DFT results

Formula  Case  Functional  Remark  Result
pseudomorphic W on TiN(111) with 1 ML O in place of the next N layer  coverage of 1 monolayer  r2SCAN+rVV10  an idealized termination  Φ 5.30 eV; minimum first-layer–substrate O distance 1.95 Å; net atomic charge from Bader analysis, per first-layer atom 0.39 e; absolute Hirshfeld spin moment per atom of the top layer 0.00 Bohr magnetons; surface d-band center vs. EF, top layer 0.19 eV
Co substituting for Al at the (211) twin boundary in θ-CuAl2  solute concentration per unit boundary area: 1.36 nm⁻²  PBEsol + Landauer transport  the same calculation in r2SCAN missed its lab check on pure metals' clean boundaries; may include another fault beside the boundary; what a magnetic solute adds depends strongly on the functional; the functionals differ on the solute's moment; may not be converged; its magnetic state is unsure  spin-up specific resistance 2.09 fΩ m²; specific resistance of the spin-down channel 2.09 fΩ m²
non-crystalline In–Ga–Zn oxide with [In]:[Ga]:[Zn] = 1:1:2  O atom (bonded to 1 In and 2 Zn at 1.82 to 2.05 Å), quenched, defect-free, sample ID 4  HSE06 on r2SCAN geometries  such values missed their lab check; a learned potential made the glass  ¹⁷O NMR quadrupolar coupling parameter C_Q 5.26 MHz
amorphous Ru37Ta37N26  without spin  r2SCAN  a learned potential made the glass  average atomic charge of N (Bader partitioning) -1.59 e; average atomic charge of Ru (Bader partitioning) -0.57 e; average atomic charge of Ta (Bader partitioning) 1.68 e